Simulation summary

Calculations on the (110) surface of RuRh2NiAl4 (P4mm) (4.2 Å film) with r2SCAN+rVV10 yield a surface energy σ of 2.48 J m⁻². With DFT-LDA, we obtain for a (11$\bar{2}$0)-oriented surface of Cs$_{5}$CuSb$_{2}$ (R$\bar{3}$m) (6.3 Å thick) (remark: doubtful: it includes the strain energy of another functional's geometry) a surface energy σ of 0.27 J m⁻². Calculations on a (1 1 1)-oriented surface of cubic zirconium trialuminide (7.1 Å thick) with PET-OMat-S (machine-learned potential) yield a surface energy σ of 1.15 J m⁻². With GAM, we obtain for a (11$\bar{2}$0)-oriented surface of Ga$_{2}$AlB$_{2}$As$_{5}$ (R3m) (7.5 Å thick) (remark: doubtful: it includes the strain energy of another functional's geometry) a surface energy σ of 0.27 J m⁻². With DFT (r2SCAN), we obtain for a (0 0 1)-oriented surface of MnAlSi (P4/nmm) (17.1 Å thick) (remark: doubtful) a surface energy σ of 1.66 J m⁻². With HISS, we obtain for a (1 1 0)-oriented surface of Ta$_{5}$Ru$_{3}$ (P4/mmm) (6.7 Å thick) (remark: doubtful: it includes the strain energy of another functional's geometry) a surface energy σ of 2.86 J m⁻². With r2SCAN+D3(BJ)-ATM+SOC, we obtain for the (100) surface of Zr5Cu2Al (I4/mmm) (10.7 Å film) (remark: doubtful: it includes the strain energy of another functional's geometry) a surface energy σ of 1.91 J m⁻². Calculations on a (0 1 0)-oriented surface of LiSbS (P2$_{1}$/m) (15.2 Å thick) with PET-MAD-S 1.6 (machine-learned potential) (remark: doubtful: the cells may differ in a second way, such as a distortion that only some of them made, so their differences needn't come from the stated change) yield a surface energy σ of 0.40 J m⁻². With DFT-LDA, we obtain for a (11$\bar{2}$0)-oriented surface of ordered W$_{0.5}$Mo$_{0.5}$AlN$_{2}$ (P3m1) (7.5 Å thick) (remark: doubtful: it includes the strain energy of another functional's geometry) a surface energy σ of 1.95 J m⁻². Calculations on the (110) surface of FePt2Zn (P4/mmm) (9.8 Å film) with mBEEF (remark: doubtful: it includes the strain energy of another functional's geometry) yield a surface energy σ of 1.97 J m⁻². Calculations on a (0001)-oriented surface of IrAl$_{3}$ (P6$_{3}$/mmc) (11.6 Å thick) with r2SCAN+rVV10 (remark: doubtful: it includes the strain energy of another functional's geometry) yield a surface energy σ of 1.72 J m⁻². Calculations on a (1 0 0)-oriented surface of CrFe$_{3}$Ir$_{4}$ (I4/mmm) (3.7 Å thick) with PET-OMat-S (machine-learned potential) yield a surface energy σ of 2.77 J m⁻². Calculations on a (0 1 0)-oriented surface of Ba$_{3}$Cu$_{2}$O$_{5}$ (Immm) (6.1 Å thick) with hybrid DFT (HSE06) (remark: doubtful: it includes the strain energy of another functional's geometry) yield a surface energy σ of 0.68 J m⁻². With mBEEF, we obtain for the (001) surface of NbRhAs2 (Pnma) (12.7 Å film) (remark: doubtful: it includes the strain energy of another functional's geometry) a surface energy σ of 1.83 J m⁻². Calculations on a (1 0 0)-oriented surface of Ba$_{2}$TiSe$_{4}$ (I4/mmm) (12.3 Å thick) with DFT (r2SCAN) yield a surface energy σ of 0.45 J m⁻². Calculations on a (1 1 0)-oriented surface of Zr$_{2}$NbIn (P4/mmm) (9.9 Å thick) with LDA (VWN) (remark: doubtful: it includes the strain energy of another functional's geometry) yield a surface energy σ of 1.83 J m⁻². With hybrid DFT (HSE06), we obtain for a (1 0 0)-oriented surface of SrPdZnGa$_{2}$ (I$\bar{4}$m2) (8.7 Å thick) (remark: doubtful: it includes the strain energy of another functional's geometry) a surface energy σ of 0.89 J m⁻². With r2SCAN+rVV10, we obtain for a (10$\bar{1}$0)-oriented surface of ScTi$_{2}$Zn$_{6}$ (P6/mmm) (12.7 Å thick) a surface energy σ of 1.96 J m⁻². With hybrid DFT (HSE06), we obtain for a (0 1 0)-oriented surface of La$_{8}$Al$_{2}$Ge (C2/m) (7.8 Å thick) (remark: doubtful: it includes the strain energy of another functional's geometry) a surface energy σ of 0.83 J m⁻². With HISS, we obtain for the (11-20) surface of Au2SnBi (P-6m2) (6.7 Å film) (remark: doubtful: it includes the strain energy of another functional's geometry) a surface energy σ of 0.60 J m⁻². Calculations on a (1 0 0)-oriented surface of ordered CdSe$_{0.8}$Te$_{0.2}$ (I$\bar{4}$) (9.7 Å thick) with DFT (PBEsol) yield a surface energy σ of 0.60 J m⁻². With hybrid DFT (HSE06), we obtain for a (10$\bar{1}$0)-oriented surface of Ti$_{6}$SnSb$_{2}$ (P$\bar{6}$2m) (12.4 Å thick) (remark: doubtful: it includes the strain energy of another functional's geometry) a surface energy σ of 1.71 J m⁻². Calculations on a (1 0 0)-oriented surface of Ti$_{3}$Sn$_{2}$N$_{5}$ (C2/m) (15.0 Å thick) with DFT (r2SCAN) (remark: doubtful: it includes the strain energy of another functional's geometry) yield a surface energy σ of -1.26 J m⁻². Calculations on a (1 0 0)-oriented surface of LaYBC$_{2}$ (I4mm) (7.5 Å thick) with WC (remark: doubtful: it includes the strain energy of another functional's geometry) yield a surface energy σ of 1.65 J m⁻².